NbS2 (niobium disulphide), ultrathin sheet, in-plane uniaxial ε = -1%, ⊥ shortest lattice translation | PET-OMat-S (machine-learned potential) | lowest ω_opt(Γ) (< 0 if imaginary): 179.8 cm-1
KNaLiNiO2 [No. 119] | HSE06 hybrid DFT | maximum local spin moment: 0.795 Bohr magnetons
SrCaZr2O6 [No. 31] | r2SCAN meta-GGA | E_form: -3.64 eV atom⁻¹
Cd4SSe2Te [No. 121] | r2SCAN meta-GGA | calculated E_gap: 1.08 eV